First-principles data

Within MACE-MPA-0 (machine-learned potential), Zr2Ga (I4/mcm) is found to have a K_0 of 89 GPa.
A substitutional Ta impurity at the Sc site in thortveitite (scandium pyrosilicate) (C2/m) (substituted fraction x = 1/6) was studied in DFT-LDA (remark: doubtful: the moment doesn't fit the electron count, so bands are partly filled on this k-mesh), where its cell spin magnetic moment equals 1.899 μB and its largest atomic spin magnetic moment equals 1.139 μB.
Within HSE06 hybrid DFT, the ordered In0.5Ga0.5Bi (110) surface (C2/m) (d_slab = 4.3 Å) is found to have a DOS near E_F (about ±0.2 eV) of 0.214 states/eV per atom.
Within MS-PBEl, the (110) surface of YTi2Ru3 (P4/mmm) (8.8 Å film) (remark: doubtful: it includes the strain energy of another functional's geometry) is found to have a surface energy γ of 2.13 J/m².